Calculated properties

Ti₅Si₄ (100) on RuSb₂ (010), coincidence cell 3 / r2SCAN+rVV10 with HSE06 band edges (remark: this method failed a lab check: a barrier's change between two metals on one substrate) / electron barrier -0.0981 eV / hole barrier 0.620 eV
Ti₅Si₃/AlGaAs₂ (001) Schottky junction / r2SCAN with HSE06 band edges (remark: this method failed a lab check: a barrier's change between two contacts on one III–V crystal; this method failed a lab check: a barrier's change between two nitrides or other such compounds on Si or Ge) / electron barrier 0.718 eV / hole barrier 1.02 eV
LuMg (100) on Cu₂ZnGeSe₄ (001) / r2SCAN+rVV10 with HSE06 band edges (remark: this method failed a lab check: a barrier's change between two metals on one substrate) / electron barrier 0.304 eV / hole barrier 0.491 eV
ScPt₃ (100) on RbI (100) / r2SCAN+rVV10 with HSE06 band edges (remark: this method failed a lab check: a barrier's change between two metals on one substrate) / electron barrier 1.77 eV / hole barrier 2.83 eV
R-3m PdCoO2(0001) on P3121 GeO2(10-11) / r2SCAN+rVV10 with HSE06 band edges (remark: this method failed a lab check: a barrier's change between two metals on one substrate) / electron barrier 1.08 eV / hole barrier 4.35 eV
W (111)–monolayer α-In₂Se₃ (octahedral In down) interface / r2SCAN+rVV10 with HSE06 band edges (remark: the sheet didn't stay whole; this method failed a lab check: a barrier's change between two contacts, against spectra) / electron barrier -0.233 eV / hole barrier 1.77 eV
Ti₂AlC/ZnS (110) Schottky junction / r2SCAN with HSE06 band edges (remark: this method failed a lab check: a barrier's change between two contacts on one III–V crystal; this method failed a lab check: a barrier's change between two nitrides or other such compounds on Si or Ge) / electron barrier 1.23 eV / hole barrier 2.13 eV
TaSi₂ (101̄0) on HgCdO₂ (100) / r2SCAN+rVV10 with HSE06 band edges (remark: this method failed a lab check: a barrier's change between two metals on one substrate) / electron barrier -0.119 eV / hole barrier 1.97 eV
Hf (0001)–monolayer ZrNCl interface / r2SCAN+rVV10 with HSE06 band edges (remark: the sheet didn't stay whole; this method failed a lab check: a barrier's change between two contacts, against spectra) / electron barrier -0.271 eV / hole barrier 3.15 eV
Pm-3m YPd3(111) on R-3m Ba3Nb2O8(0001) / r2SCAN+rVV10 with HSE06 band edges (remark: this method failed a lab check: a barrier's change between two metals on one substrate) / electron barrier 1.09 eV / hole barrier 5.10 eV
Al (111)–monolayer SnO interface / r2SCAN+rVV10 with HSE06 band edges (remark: this method failed a lab check: a barrier's change between two contacts, against spectra) / electron barrier 1.59 eV / hole barrier 2.40 eV
IrO₂ (110)–monolayer ZrNCl interface / r2SCAN+rVV10 with HSE06 band edges (remark: this method failed a lab check: a barrier's change between two contacts, against spectra) / electron barrier 1.25 eV / hole barrier 1.63 eV